Simulation summary

* tetragonal SmCr2Si2 in P4/nmm: r2SCAN (remark: 4f moments left out) magnetic moment 0.00 μ_B/atom
* tetragonal LaRh4Si4 in I4/m: r2SCAN magnetic moment 0.00 μ_B/atom
* Pt2Ga3Si in Pn-3m: r2SCAN magnetic moment 0.00 μ_B/atom
* tetragonal Co8Ni6Pd3Cu11 in P4/mmm: r2SCAN (remark: the magnetic order is undecided) magnetic moment 0.66 μ_B/atom
* triclinic CuNi2O4 in P-1: r²SCAN+U+rVV10 magnetic moment 0.00 μ_B/atom
* monoclinic Mn2VS4 in C2/m: r²SCAN+rVV10 (remark: the magnetic order is undecided) magnetic moment 0.46 μ_B/atom
* orthorhombic Th2GaP in Cmcm: r2SCAN magnetic moment 0.00 μ_B/atom
* tetragonal Mn2Ga2Sn3Si2 in I4/mmm: r2SCAN magnetic moment 0.00 μ_B/atom